Simulation summary

| Crystal | Space group | Case | Method | Result |
|---|---|---|---|---|
| CuPbSeTe | #26 | at the lattice parameters of SnPbSeTe | optB88-vdW | density of states within about 0.4 eV of the Fermi level 0.797 states/eV per atom |
| Li$_2$TlGaTe$_4$ | #82 | - | DFT (r2SCAN) | static permittivity 11.6 |